vdW-DF-cx run on Mo1 Ni1 Ta2 (space group P4/mmm, #123) finished: mean density of states in a window of roughly ±0.2 eV centred on E_F = 0.929 states/eV per atom, Fermi velocity averaged over the Fermi surface = 3.309 10⁵ m/s
MS-B86bl run on C2 Y3 (space group P-3m1, #164) finished: mean density of states in a window of roughly ±0.2 eV centred on E_F = 0.365 states/eV per atom
HISS run on CuAl2-type In2Cu, strained +1.5% in shear between [001] and [100] finished: mean density of states in a window of roughly ±0.2 eV centred on E_F = 0.257 states/eV per atom, strain energy E_s = 0.782 meV atom⁻¹, shearing stress = 0.634 GPa
LDA run on Co3 Ni1 (space group Pm-3m, #221), at a pressure of 6 GPa finished: mean density of states in a window of roughly ±0.2 eV centred on E_F = 1.074 states/eV per atom, spin polarization P close to the Fermi level = -63.92 %, largest atomic spin magnetic moment = 1.566 Bohr magnetons
TPSS run on Ca1 Sc1 Se1 Te1 (space group R3m, #160), cell parameters taken from CaYTeSe finished: mean density of states in a window of roughly ±0.2 eV centred on E_F = 0.602 states/eV per atom, Fermi velocity averaged over the Fermi surface = 3.702 10⁵ m/s
r2SCAN+rVV10 run on Hf3RuN4 (space group Cmmm) finished: mean density of states in a window of roughly ±0.2 eV centred on E_F = 0.417 states/eV per atom
r2SCAN+D3(BJ) run on Ba1 P1 Ru1 (space group P4/nmm, #129) finished: mean density of states in a window of roughly ±0.2 eV centred on E_F = 0.581 states/eV per atom
r2SCAN+D3(BJ)-ATM+SOC run on Ag1 Pd2 Sc1 (space group P4/mmm, #123) finished: mean density of states in a window of roughly ±0.2 eV centred on E_F = 0.351 states/eV per atom, Fermi velocity averaged over the Fermi surface = 2.543 10⁵ m/s
HISS+SOC run on Au1 Pd2 V1 (space group P4/mmm, #123), under uniaxial strain of +0.75% in the [100] direction finished: mean density of states in a window of roughly ±0.2 eV centred on E_F = 0.435 states/eV per atom, Fermi velocity averaged over the Fermi surface = 6.309 10⁵ m/s, strain energy E_s = 0.275 meV atom⁻¹, uniaxial stress σ (positive in tension) = 0.825 GPa
rMS-RPBEl run on In1 Ti1 (space group P21/m, #11) finished: mean density of states in a window of roughly ±0.2 eV centred on E_F = 1.058 states/eV per atom
TASK run on C1 Hf1 In1 Sc2 (space group P4/mmm, #123) finished: mean density of states in a window of roughly ±0.2 eV centred on E_F = 0.358 states/eV per atom
OFR2 run on Al3 Ru2 Ti1 (space group P4/mmm, #123) finished: mean density of states in a window of roughly ±0.2 eV centred on E_F = 0.687 states/eV per atom
M06-SX run on Nb2 S1 (space group P4/nmm, #129) finished: mean density of states in a window of roughly ±0.2 eV centred on E_F = 0.349 states/eV per atom
GGA-PBEsol run on A15 V3Au, ε_biax = +2.4% in the (001) plane, all other strains zero (remark: doubtful: the average over energy may be far from the value at the Fermi level itself, and can even change the other way) finished: mean density of states in a window of roughly ±0.2 eV centred on E_F = 1.820 states/eV per atom
HSE run on La2 Ru2 Zn1 (space group Immm, #71) finished: mean density of states in a window of roughly ±0.2 eV centred on E_F = 0.321 states/eV per atom
WC run on Nb6WAl (space group Pm-3) finished: mean density of states in a window of roughly ±0.2 eV centred on E_F = 0.786 states/eV per atom
WC run on In2AgZn (space group P4mm) finished: mean density of states in a window of roughly ±0.2 eV centred on E_F = 0.365 states/eV per atom
HSE run on Ga1 Nb1 (space group Cmcm, #63) finished: mean density of states in a window of roughly ±0.2 eV centred on E_F = 0.192 states/eV per atom, Fermi velocity averaged over the Fermi surface = 5.006 10⁵ m/s
HSE run on Hf1 Ni1 Zn1 (space group I4mm, #107) finished: mean density of states in a window of roughly ±0.2 eV centred on E_F = 0.274 states/eV per atom, Fermi velocity averaged over the Fermi surface = 2.233 10⁵ m/s
HISS+SOC run on Ba1 Sn3 Zn2 (space group P6/mmm, #191) (remark: doubtful: the k-mesh, or the interpolation on it, may be too coarse) finished: mean density of states in a window of roughly ±0.2 eV centred on E_F = 0.370 states/eV per atom
vdW-DF-cx run on Al1 Ni1 Ru1 Ti1 (space group P4mm, #99), cell parameters taken from TiRuRhAl finished: mean density of states in a window of roughly ±0.2 eV centred on E_F = 0.556 states/eV per atom, Fermi velocity averaged over the Fermi surface = 3.008 10⁵ m/s
r2SCAN+rVV10 run on Al1 Fe1 Mn1 W1 (space group F-43m, #216), +2% biaxial strain parallel to (001) finished: mean density of states in a window of roughly ±0.2 eV centred on E_F = 0.151 states/eV per atom, Fermi velocity averaged over the Fermi surface = 2.125 10⁵ m/s, strain energy E_s = 15.85 meV atom⁻¹, direction-averaged in-plane stress σ_ip (positive for tension) = 10.12 GPa
r²SCAN run on WC-type niobium nitride, at a pressure of 5 GPa finished: mean density of states in a window of roughly ±0.2 eV centred on E_F = 0.090 states/eV per atom, arithmetic mean of the Voigt and Reuss shear moduli = 235.8 GPa, isotropic Young's modulus in the Voigt–Reuss–Hill (VRH) scheme = 578.6 GPa, stiffness matrix element C11 = 631.2 GPa, stiffness matrix element C12 = 232.8 GPa, stiffness matrix element C13 = 154.3 GPa [experiment: NbN (phase not stated) at ambient pressure: shear modulus 156 GPa (isotropic average), Young's modulus 493 GPa]
HSEsol run on Ba2Zn2SiAl (space group P-6m2) finished: mean density of states in a window of roughly ±0.2 eV centred on E_F = 0.436 states/eV per atom
HSE run on B4 Mo1 Ta2 Zr1 (space group Pmm2, #25) finished: mean density of states in a window of roughly ±0.2 eV centred on E_F = 0.189 states/eV per atom
GGA-PBEsol run on Ga1 Ni1 Pt1 Sc1 (space group P-6m2, #187) finished: mean density of states in a window of roughly ±0.2 eV centred on E_F = 0.660 states/eV per atom, arithmetic mean of the Voigt and Reuss shear moduli = 47.09 GPa, isotropic Young's modulus in the Voigt–Reuss–Hill (VRH) scheme = 127.8 GPa, stiffness matrix element C11 = 213.8 GPa, stiffness matrix element C12 = 138.7 GPa, stiffness matrix element C13 = 102.9 GPa
LDA run on Ag1 B6 Nb2 (space group P6/mmm, #191), cell parameters taken from MgNb2B6 finished: mean density of states in a window of roughly ±0.2 eV centred on E_F = 0.314 states/eV per atom
HSE03 run on Al1 Co2 Sc1 (space group Fm-3m, #225) (remark: doubtful: the run may have ended in a false, metastable or unconverged electronic or spin state) finished: mean density of states in a window of roughly ±0.2 eV centred on E_F = 0.060 states/eV per atom
r²SCAN run on Ca2 Ni1 Pd1 Zn1 (space group Imm2, #44), -1.5% biaxial strain parallel to (001) finished: mean density of states in a window of roughly ±0.2 eV centred on E_F = 0.442 states/eV per atom, strain energy E_s = 2.884 meV atom⁻¹, direction-averaged in-plane stress σ_ip (positive for tension) = -1.501 GPa
GGA-PBEsol run on As1 Ga4 N3 (space group P3m1, #156), under uniaxial strain of -1.5% in the [1-100] direction finished: mean density of states in a window of roughly ±0.2 eV centred on E_F = 0.160 states/eV per atom, strain energy E_s = 1.172 meV atom⁻¹, uniaxial stress σ (positive in tension) = -2.152 GPa
r2SCAN+SOC run on D019 yttrium trialuminide (remark: doubtful) finished: mean density of states in a window of roughly ±0.2 eV centred on E_F = 0.281 states/eV per atom
WC run on barium disilicide (BaSi2) (space group I41/amd, #141) finished: mean density of states in a window of roughly ±0.2 eV centred on E_F = 0.305 states/eV per atom